| formula | symmetry | system | method | remark | phonon thermal conductivity at 200 K [W m-1 K-1] | phonon thermal conductivity at 400 K [W m-1 K-1] | phonon thermal conductivity at 600 K [W m-1 K-1] |
|---|---|---|---|---|---|---|---|
| 4H-silicon carbide | - | interstitial nitrogen atom (Nᵢ), 4H polytype, neutral, 1 unpaired electron, 1e20 defects/cm³, averaged over directions | PBEsol (partly with r2SCAN force constants) + T-matrix and Boltzmann transport | the same calculation in r2SCAN missed its lab check; leaves out scattering by the defect's spin or reorientation; from a small supercell, whose images affect the defect strongly | 336 | 142 | 96.1 |
| diamond cubic Si | Fd-3m | Zn on Si's site, neutral, 2 unpaired electrons, 1e20 defects/cm³ | PBEsol (partly with r2SCAN force constants) + T-matrix and Boltzmann transport | the same calculation in r2SCAN missed its lab check; leaves out scattering by the defect's spin or reorientation; rough, as its electronic state depends on the k-points | 89.8 | 48.3 | 34.0 |